| Formula | Space group | System | Theory | Remark | Result |
|---|---|---|---|---|---|
| dried amorphous SiO2, with strained, exposed Si and 1.4 free OH per nm² | - | reaction O-H* + Si2Cl6 → O-Si(SiCl3)Cl2* + HCl (first ligand exchange; SiCl3 = trichlorosilyl), 1.45 nm² supercell | rev-vdW-DF2//r²SCAN+rVV10 | r2SCAN+rVV10 missed its lab check on barriers; may bind too strongly, as part of the slab is held; one patch of a glass that a learned potential made | E(TS) − E(adsorbed reactants) 0.89 eV |
| diffusion of the pair of substitutional S and a vacancy on Si sites along the (101) twin boundary in C54 TiSi2 | - | cell setting with a < b < c | DFT-r2SCAN | not checked against measurements | migration energy along [010] 2.26 eV; migration energy along [-101] 2.22 eV; migration barrier along the easiest direction, referenced to bulk 1.33 eV; migration barrier in the easiest direction minus the bulk's, plus the segregation energy 0.04 eV |
| C_Ga near the Al<sub>2</sub>O<sub>3</sub>/cation-terminated In<sub>0.5</sub>Ga<sub>0.5</sub>As(001) interface | - | d = 2.9 Å into In<sub>0.5</sub>Ga<sub>0.5</sub>As, measured from interface 1 (Al<sub>2</sub>O<sub>3</sub> on the upper, cation-terminated (001) face of In<sub>0.5</sub>Ga<sub>0.5</sub>As) | TASK | one site in one model; one charge is only metastable; includes a wider rearrangement of the stack; the defect moves or rebonds away from this site; the same calculation in HSE06 missed its lab check | +2/+1 CTL relative to the In<sub>0.5</sub>Ga<sub>0.5</sub>As VBM -0.16 eV; 0/-1 CTL relative to the In<sub>0.5</sub>Ga<sub>0.5</sub>As VBM 0.88 eV |
| wurtzite GaN | - | As–Mn complex (As<sub>N</sub>–Mn<sub>Ga</sub>), charge +1, spin 3/2, about Cs symmetry, nucleus: Mn with 3 N at 1.89 to 1.90 Å and 1 As at 2.28 Å, part of the defect and with the most spin | DFT-HSE06 | transition-metal guests' couplings missed their lab check; the orbital term is left out, and may be large | A<sub>iso</sub>(⁵⁵Mn) -65.9 MHz; dipolar part T of the ⁵⁵Mn hyperfine interaction (A∥ = a<sub>iso</sub> + 2T) -7.36 MHz |
| orthorhombic HfO<sub>2</sub> | Pca2<sub>1</sub>, no. 29 | substitutional C on the O site, O site, CN = 3 (Hf), d<sub>avg</sub> = 2.10 Å, M = 0 μB (q = 0), 1 μB (q = -1), metastable at q = -1 | HISS | - | mass-weighted displacement ΔQ between charge states 0 and -1 5.82 amu^½ Å; maximum atomic displacement between charge states 0 and -1 0.66 Å |
| freestanding Hf<sub>0.5</sub>Zr<sub>0.5</sub>O<sub>2</sub> membrane with (111) faces and 8 cation layers, derived from the centrosymmetric Pbcn polymorph | - | Miller indices referred to a 4.9 × 5.7 × 5.2 Å cell, alternating Hf and Zr planes, clean surface | r²SCAN+rVV10 | the same calculation in HSE06 missed its lab check; it may have no barrier to the lower form; only metastable; the k-mesh can miss a band edge | bulk-referenced IP of the surface with the higher vacuum energy 7.87 eV; E<sub>vac</sub> − E<sub>VBM</sub>(bulk) on the side with the lower vacuum level 7.62 eV |
| the aqueous cleavage of the Ge-N bond of GeF3-NH2 (a cluster model of the oxidised surface of a nitride of Ge) by H2O2 (keeping its O-O bond) | - | 3 further explicit waters, etchant at 1 mol/L, associative path | ωB97M-V/SMD//B3LYP-D4 | this method missed its lab check | electronic energy of the fourth transition state relative to the separated reactants (Ge-O forms) -94.9 kJ/mol; IM4 adduct electronic energy relative to the sum of the isolated reactant energies -138.0 kJ/mol; electronic energy of the fifth transition state relative to the separated reactants (Ge-N breaks and H transfer) -49.2 kJ/mol; ΔE<sub>el</sub>(separated reactants → product complex) -131.2 kJ/mol |
| low-density amorphous InGaZnO<sub>4</sub> (mass density 5.53 g/cm³) containing an O_i defect | - | at a site where it rests at charge 0 as a peroxide ion, with O bonded to Zn at 2.00 Å, In at 2.16 Å, and O bonded to Zn at 2.06 Å, Zn at 2.11 Å, In at 2.28 Å, Fermi level at the conduction band minimum, against ½O2 | DD-PBE0 | a learned potential made the glass; not checked against measurements, and a related check on crystals missed; a single hole may be bound too weakly; one site in one model | ΔE<sub>f</sub> (charge -1) -0.19 eV |